With r2SCAN, we obtain for orthorhombic Cs$_{2}$NiAs$_{2}$ [Cmcm] a total magnetic moment per atom of 0.00 μ_B/atom.
Calculations on rhombohedral PbHgO$_{3}$ [R$\bar{3}$c] with r2SCAN yield a total magnetic moment per atom of 0.00 μ_B/atom.
Calculations on cubic Zn$_{3}$Ni$_{13}$O$_{16}$ [Pm$\bar{3}$n] with r2SCAN+U yield a total magnetic moment per atom of 0.00 μ_B/atom.
Calculations on monoclinic NaAgSe$_{2}$ [C2/m] with r2SCAN+rVV10 yield a total magnetic moment per atom of 0.00 μ_B/atom.